ordered Hg0.6Zn0.4Se (space group Cm, no. 8) (+1% uniaxial deformation along [100]) was studied in HSE06, where its theoretical Eg (direct) equals 0.604 eV.
Sn2As2Te5 (space group P-3m1, no. 164) (under biaxial strain of -0.5% in the (0001) plane) was studied in r2SCANh (remark: doubtful), where its theoretical Eg (direct) equals 0.439 eV.
MgB4 (space group Pnma) (+2.4% biaxial strain in the (001) plane) was studied in HSE06, where its theoretical Eg (direct) equals 0.907 eV, its harmonic mean of the directional hole effective masses equals 0.202 m0, its strain energy Es equals 9.759 meV per atom and its average in-plane stress (tensile positive) equals 7.296 GPa.
Experiment gives unstrained MgTiO3 (geikielite, R-3) a band gap of 3.7 eV. geikielite (MgTiO3) (space group R-3) (-3% uniaxial strain along [0001]) was studied in B3PW91, where its theoretical Eg (direct) equals 5.633 eV.